Computed values

When p-type conduction in CdKN<sub>3</sub>O<sub>6</sub> [R3, No. 146] is calculated with r²SCAN+SOC, the Seebeck coefficient S at T = 600 K and doping concentration 1e+18 cm⁻³ is 773 uV/K, the Seebeck coefficient S at T = 600 K and doping concentration 1e+19 cm⁻³ is 575 uV/K, the Seebeck coefficient S at T = 600 K and doping concentration 1e+20 cm⁻³ is 376 uV/K and the Seebeck coefficient S at T = 600 K and doping concentration 1e+21 cm⁻³ is 177 uV/K.